A two-dimensional structure of GeSb2SeTe3 was studied in LDA (remark: doubtful), where its CBM depth below vacuum equals 5.20 eV.

Within r²SCAN+rVV10, the (11-20) surface plane of Ca3S2Se [P-6m2, no. 187] (film 4.0 angstroms in thickness) is found to have a CBM depth below vacuum of 2.29 eV.

A two-dimensional structure of ordered GeAs0.5P0.5 [Cm, no. 8] (2-layer slab) was studied in LDA (remark: doubtful), where its CBM depth below vacuum equals 4.36 eV.

Within HSE06, a two-dimensional structure of Bi5SbSe9 is found to have a CBM depth below vacuum of 4.95 eV.